{"formula": "SrZrSiO5", "sg": "C2/c", "case": "electrons", "xc": "HSE06 + SOC", "Seebeck coefficient at 300 K and a carrier concentration of 1e+18 cm⁻³ [μV/K]": -527, "Seebeck coefficient at 300 K and a carrier concentration of 1e+19 cm⁻³ [μV/K]": -331, "Seebeck coefficient at 300 K and a carrier concentration of 1e+20 cm⁻³ [μV/K]": -153, "Seebeck coefficient at 300 K and a carrier concentration of 1e+21 cm⁻³ [μV/K]": -59}
{"formula": "Y3AgSiS7", "sg": "P63", "case": "at 300 kelvin", "xc": "r2SCAN", "lattice thermal conductivity κL in the a direction [W m⁻¹ K⁻¹]": 1.2, "κL,b [W m⁻¹ K⁻¹]": 1.2, "lattice part of the thermal conductivity along c [W m⁻¹ K⁻¹]": 2.7}